When a sheet of TaNbMo2Se8 is calculated with GGA-PBEsol, the work function is 5.5 eV.
We ran RPBE on TaCo₂Ag [#225] and found that its mean Fermi velocity is 3.178 10⁵ m/s.